Computed values

According to r²SCAN, SrAgTeF (P4/nmm, #129) has a net magnetic moment μ of 0.00 μB/atom.
According to r²SCAN, ZnMoN2 (P63mc) has an E_f of -0.42 eV/atom.
At the r²SCAN level, TaNbC2 (P63/mmc) shows a mass density of 11.09 g/cm³, a cohesive energy (E_coh) of 8.09 eV/atom and a DOS at the Fermi level of 0.174 per eV per atom.
According to r²SCAN, Ca3NdO4 (R-3m, #166) has a photon-energy span of the optically clear window above the lowest-lying plasmon mode of 0.05 eV, a width of the photon-energy interval showing hyperbolic behaviour of 1.53 eV, a CIELAB chroma of 59, a color coordinate L* of 58, a CIELAB red–green component of -21 and a CIE b* of 55.
At the HSE06 level, BaPdF4 (P4_2/mmc, #131) shows a calculated E_g (direct) of 2.84 eV and a calculated band gap including spin-orbit coupling of 2.84 eV.
At the rev-vdW-DF2 level, (NO2)(SO3F) (R3m, #160) shows a mass density of 2.11 g/cm³ and an energy above the convex hull of competing phases of 27 meV per atom.
According to HSE06 with spin-orbit coupling where it matters, at 300 K, Al5C3N (P6_3/mmc, #194) has a density of states effective mass for electrons m_de with the HSE06 hybrid functional of 0.82 m_0.
At the r²SCAN level, YAgO2 (P21/c) shows a proportion of the positive part of the thermal expansion coefficient α at room temperature cancelled by phonons with Grüneisen parameter γ < 0, from the r2SCAN functional of 13 % and an orientationally averaged coefficient of linear thermal expansion α_L at room temperature from fully quasiharmonic r²SCAN calculations of 6.6 ppm/K.
According to r2SCAN+rVV10, Ba3PbS4 (Pm-3m, #221) has a net magnetic moment μ of 0.00 μB/atom.
At the r2SCAN+U level, Sr7Mn4O13 (P2_1/c, #14) (remark: without scattering by spins) shows a κ_ph,a (300 K, r2SCAN+U BTE) of 2.27 W/(m K), a b-axis lattice thermal conductivity κ_l at room temperature from Boltzmann transport theory at the r²SCAN+U level of 1.79 W/(m K), a phonon thermal conductivity in the c direction at room temperature from the BTE with r2SCAN+U force constants of 2.13 W/(m K), a phonon thermal conductivity κ_ph in the direction where it is highest, from the Boltzmann equation with r2SCAN+U at room temperature of 2.39 W/(m K) and an average κ_L at room temperature without isotope scattering (r2SCAN+U, phonon BTE) of 2.06 W/(m K).
At the r²SCAN level, tetracobalt nitride (Co4N) (Pm-3m, #221) shows a V/N of 10.2 Å^3/atom.
At the r²SCAN level, Al5Nb3O12 (P6_3/m, #176) shows a net magnetic moment μ of 0.00 μB/atom.
According to r2SCAN+U, Mn3TiO8 (P-1) has a calculated energy gap of 1.27 eV.
According to r²SCAN, PdAu3H (P4/nmm) has a signed spin polarisation of the current (majority +, minority −) of 0.00 %, a smallest principal plasma frequency of 6.49 eV, an intraband plasma frequency maximised over crystal directions of 6.97 eV, a ρλ figure of merit of 11.1 10⁻¹⁶ Ω m², a resistivity times electron mean free path along the axis where the product is smallest of 10.4 10⁻¹⁶ Ω m² and a ρ × λ (worst-case axis) of 12.9 10⁻¹⁶ Ω m².
At the HSE06, on the structure from r2SCAN+U, of the electrons alone, at long wavelengths level, Ba2VWO6 (Fm-3m, #225) shows a refractive index anisotropy (Δn) of 0.000 and a refractive index of 2.552.
At the HSE06 level, Cu3TiTe3I (R3m, #160) shows a calculated energy gap of 1.49 eV.